First-principles data

RPA@r²SCAN run on LaScCo4Ni2C2 [I4/mmm] (remark: doubtful: the cell and its end members may not have kept one structure) finished: ΔH_mix relative to ScCo2NiC (P4/mmm) and LaCo2NiC (P4/mmm) = 31.70 meV per atom